HgZn₂FeS₄ (P-4m2) by r2SCAN → density 5.10 g/cm³, energy above competing phases 46 meV/atom, cohesive energy 3.13 eV/atom
BiSnO₂Br (P4/mmm) by r2SCAN+rVV10 → density 7.48 g/cm³, energy above competing phases 98 meV/atom, cohesive energy 3.93 eV/atom
LaPdAs (P63/mmc) by r2SCAN → density 7.90 g/cm³, cohesive energy 5.03 eV/atom, states at Fermi level 0.114 per eV per atom
Li2GeO3 (Aem2) by PBE → density 3.25 g/cm³, energy above competing phases 21 meV/atom, cohesive energy 4.67 eV/atom; vs experiment: Li2GeO3 (Cmc21): density 3.53 g/cm³ (294 K)
CaCu₄P₂ (P4₂/mnm) by r2SCAN → density 5.96 g/cm³, cohesive energy 4.00 eV/atom, states at Fermi level 0.17 per eV per atom
RbBF4 (I41/amd) by PBE → density 2.95 g/cm³, cohesive energy 4.96 eV/atom
scacchite (MnCl2) (R-3m) by r2SCAN → density 2.92 g/cm³, energy above competing phases -344 meV/atom, cohesive energy 3.56 eV/atom; vs experiment: density 2.98 g/cm³ (given as specific gravity), cohesive energy 240.4 kcal/mol
Rb₂LiMnCl₆ (I4/mmm) by r2SCAN+U+rVV10 → density 3.06 g/cm³, energy above competing phases 7 meV/atom
MgBeH₄ (I-4) by r2SCAN → density 0.93 g/cm³, energy above competing phases 35 meV/atom, cohesive energy 2.62 eV/atom
HfOsP (Pnma) by LDA → density 15.16 g/cm³, states at Fermi level 0.52 per eV per atom
TiFeCo2Al2 (P-3m1) by r2SCAN → density 6.50 g/cm³, energy above competing phases 34 meV/atom, cohesive energy 4.79 eV/atom
La₂MoO₆ (I-42m) by PBE → density 5.15 g/cm³, energy above competing phases 55 meV/atom, cohesive energy 6.61 eV/atom
Ni₁₂H (P-3m1) by r2SCAN → density 9.12 g/cm³, energy above competing phases 20 meV/atom, cohesive energy 4.46 eV/atom, states at Fermi level 1.29 per eV per atom
ordered K₀.₅Na₀.₅NiO₂ (P-1) by r2SCAN+U → density 4.63 g/cm³
Ba₃LaAcSb₂Se₃ (R3m) by r2SCAN+rVV10 → density 5.71 g/cm³, cohesive energy 4.84 eV/atom
LiTl9Mn3F24 (P4/mmm) by r2SCAN+U → density 6.72 g/cm³, energy above competing phases 14 meV/atom
NaCl-type BaSe by r2SCAN+rVV10 → density 4.98 g/cm³, cohesive energy 4.86 eV/atom; vs experiment: density 5.02 g/cm³ (cubic, 298 K), cohesive energy 191 kcal/mol (298 K)
CsPdF6 (R-3) by r2SCAN+rVV10 → density 4.55 g/cm³, energy above competing phases -43 meV/atom, cohesive energy 3.15 eV/atom, states at Fermi level 0.70 per eV per atom
SrHf₃O₆F₂ (P2/c) by r2SCAN+rVV10 → density 7.38 g/cm³, cohesive energy 7.28 eV/atom
Co₃Mn₄O₈ (R-3m) by r2SCAN+U → density 5.43 g/cm³, energy above competing phases 35 meV/atom
beta-AgI (P6₃mc) by r2SCAN+rVV10 → density 5.63 g/cm³, energy above competing phases 22 meV/atom, cohesive energy 2.56 eV/atom; vs experiment: density 5.68 g/cm³ (iodyrite); AgI (phase not stated): cohesive energy 453.23 kJ/mol (enthalpy of atomisation at 298 K)
LiRhGe (P4/nmm) by r2SCAN → density 6.05 g/cm³, cohesive energy 4.24 eV/atom, states at Fermi level 0.20 per eV per atom
LiHoO₂ (P2₁/c) by HSE06 → density 6.66 g/cm³, energy above competing phases 9 meV/atom
MgSnN₂ (R-3m) by r2SCAN → density 6.34 g/cm³, cohesive energy 4.07 eV/atom